Calculated properties

HSE06 gives Sb on Te's site in Tl2TeO3 (P21/c) a transition level above valence band (+1/-1) of 1.17 eV and a transition level below conduction band (+1/-1) of 1.93 eV. HSE06 gives a vacant beryllium site in BeCd3Te4 (P-43m) a transition level above valence band (+2/0) of 0.27 eV, a transition level below conduction band (+2/0) of 1.83 eV, a transition level above valence band (0/-1) of 0.43 eV, a transition level below conduction band (0/-1) of 1.67 eV, a transition level above valence band (-1/-2) of 0.48 eV and a transition level below conduction band (-1/-2) of 1.62 eV. PBE0 predicts that the gallium-aluminum pair (Ga_Si–Al_Si) in alpha-quartz silica (P3221) (remark: the host may rearrange around Al_Si–Ga_Si(+1)) has a transition level above valence band (+1/0) of 0.74 eV. HSE06 gives magnesium replacing neodymium in Ruddlesden–Popper Nd2O5S2Ti2 (remark: further charges may be stable; 4f levels left out) a transition level above valence band (0/-1) of 0.02 eV and a transition level below conduction band (0/-1) of 2.01 eV.